HSE06 predicts that Ca4AsS2Cl (I4/mmm) has a computed min. direct gap of 2.296 eV, a Hill shear modulus of 34.52 GPa, an E_VRH of 84.03 GPa, a C11 of 118.0 GPa, a C12 of 21.29 GPa and a C13 of 20.44 GPa.
HSE06 gives Cu2HgZrS2Te2 (C2) a computed min. direct gap of 1.137 eV.